Calculated properties

Calculations on MgZnO2 (Pmc21) with Nb on 12.5% of the Zn sites (2.6×10²¹ cm⁻³) (ordered alloy, periodic array of neutral dopants, at the undoped r2SCAN lattice, site symmetry m, no spin-orbit coupling) with TASK on r2SCAN geometries (remark: not checked against measurements; the host is distorted throughout the cell; another form is close in energy, and other methods may prefer it; one dopant per cell can't show mixed charge states) yield a number of free charge carriers in the host bands per impurity atom of 0.00.